DFT results

Within r²SCAN, S substituting for Ni at the coincidence interface of NiAl(110) with O-terminated α-quartz SiO2(0001) (one solute atom per 1.74 nm², matched at 15:8 surface cells, rotated by 30°, SiO2 strained by 2.9% and 0.8%) (remark: not checked against measurements; an idealized interface, with no sites tried inside the SiO2; the partner has distorted; a lower, rearranged form isn't counted; the conductor would break within itself first; the fracture surfaces are metastable; the bare oxygen-rich face may have a lower form) is found to have a free-surface segregation energy from a substitutional site in bulk NiAl (negative if bound) (solute on the NiAl fracture surface) of -4.75 eV.